Computed values

## Cd2Zn2Hg2S3Se3 [Cm]
PET-MAD-S 1.6 (machine-learned potential) results
shear sound speed (polycrystalline): 1.770 km/s
elastic-constant Debye temperature T<sub>D</sub>: 202.0 K

## TaCu<sub>2</sub>LiSe<sub>3</sub>S [#8]
SevenNet-0 (machine-learned potential) results
shear sound speed (polycrystalline): 1.426 km/s
elastic-constant Debye temperature T<sub>D</sub>: 161.4 K

## ordered Zn<sub>0.5</sub>Hg<sub>0.5</sub>S<sub>0.5</sub>Se<sub>0.5</sub> [#9]
Stillinger-Weber (force field) results
shear sound speed (polycrystalline): 2.039 km/s
elastic-constant Debye temperature T<sub>D</sub>: 236.2 K

## Ni<sub>3</sub>PtPd [#6]
EAM (force field) results
shear sound speed (polycrystalline): 2.010 km/s
elastic-constant Debye temperature T<sub>D</sub>: 291.2 K